## the gas-phase reaction Si(OCH3)3(CH2CH2CH3) + B(OH)(OSiH3)2 → Si(OCH3)2(CH2CH2CH3)(OB(OSiH3)2) + CH3OH, second reactant: a molecular model of boron's hydroxyl; surface modeled: silica
PW6B95-D3(BJ)//ωB97X-D3(BJ) results
remark: not checked against measurements
enthalpic barrier at 298 K from infinitely separated reactants along the singlet reaction path: 82.2 kJ mol⁻¹

## Na + K system (two neutral atoms in free space), putative electronic ground state
scalar-relativistic r²SCAN results
energy gap between the two lowest electronic configurations found at 1 Å: 0.92 eV
energy gap between the two lowest electronic configurations found at 2.4 Å: 0.98 eV
energy gap between the two lowest electronic configurations found at 2.6 Å: 0.94 eV
energy gap between the two lowest electronic configurations found at 2.8 Å: 0.90 eV

## SiH$_{3}$SiH$_{2}$ on Mo(110) with 7.1 preadsorbed F atoms per nm², 1.12 nm² surface supercell
rev-vdW-DF2 results
remark: the layer rearranges into a higher form than its reference, and a lower one may exist; an adsorbate has partly split
minimum adsorbate–surface Si–Mo distance: 2.51 Å
minimum adsorbate–surface H–Mo distance: 1.83 Å
maximum Si-H bond length within the adsorbate: 1.75 Å
silicon–silicon bond length in the adsorbate: 2.80 Å

## otherwise H-covered Si0.5Ge0.5(001)-2×1, band of the antisymmetric deformation of SiH3 bonded to Si (4 modes per cell) at the reacting site after the step Si2H6(g) → SiH3* + SiH3* (at the two atoms of one dimer (bare Si and bare Si)), 2.5 nm² cell
rev-vdW-DF2 results
remark: the product may have lower forms
intensity-weighted average harmonic wavenumber: 904 cm⁻¹